First-principles data

At the DFT (PBEsol) level, a neutral Bᵢ center in cubic Laves phase HfZn₂ (cell size N_atoms = 24) shows a density of states within about 0.4 eV of the Fermi energy of 0.736 states/eV per atom. At the r2SCAN meta-GGA level, a neutral V_Ni center in Li₂NiIn (F4̄3m) (cell size N_atoms = 32) shows a density of states within about 0.4 eV of the Fermi energy of 0.412 states/eV per atom. According to GFN1-xTB (tight binding), NbWS₄ (P6̄m2) (remark: doubtful: the average over energy may be far from the value at the Fermi level itself, and can even change the other way) has a density of states within about 0.4 eV of the Fermi energy of 0.490 states/eV per atom. At the r2SCAN meta-GGA level, a P_Si center (site 6 of 7) in Sn₂Ge₃Si₇ (P3m1) (with 4.76% phosphorus) shows a density of states within about 0.4 eV of the Fermi energy of 0.132 states/eV per atom. At the DFT (PBE) level, a W_Ta center in TiTaSi₄ (C2) (1-in-5 replacement) shows a density of states within about 0.4 eV of the Fermi energy of 0.419 states/eV per atom. According to DFT (PBE), a sheet of VSnS4 has a density of states within about 0.4 eV of the Fermi energy of 0.499 states/eV per atom, a spin polarisation of the electronic states near the Fermi level of 54.14 % and a highest spin moment of any atom of 0.780 Bohr magnetons. At the DFT (PBEsol) level, a neutral Oᵢ center in HfNbCN (R3m) (cell size N_atoms = 28) shows a density of states within about 0.4 eV of the Fermi energy of 0.296 states/eV per atom. According to DFT (PBE), a Sb_Sn center (site 1 of 3) in Au₂CuSn₃ (P3̄m1) (with 5.56% antimony) has a density of states within about 0.4 eV of the Fermi energy of 0.366 states/eV per atom. According to BLYP, a Ga_Au center (site 1 of 3) in Au₃CuSn₄ (P2/m) (with 16.7% gallium) (remark: doubtful: the k-mesh, or the interpolation on it, may be too coarse) has a density of states within about 0.4 eV of the Fermi energy of 0.383 states/eV per atom. At the r2SCAN meta-GGA level, Eu substituting for Ba in BaSr (Pm-3m) (1 in 16) shows a density of states within about 0.4 eV of the Fermi energy of 1.510 states/eV per atom, a spin polarisation of the electronic states near the Fermi level of 5.08 %, a net μ_spin per cell of 7.19 Bohr magnetons and a highest spin moment of any atom of 7.318 Bohr magnetons. At the PBE+rVV10L level, a neutral V_W center in TaWS₄ (P6̄m2) (cell size N_atoms = 24) shows a density of states within about 0.4 eV of the Fermi energy of 0.634 states/eV per atom. At the r2SCAN meta-GGA level, Ta₃NiSi₄ (Pm) shows a density of states within about 0.4 eV of the Fermi energy of 0.401 states/eV per atom.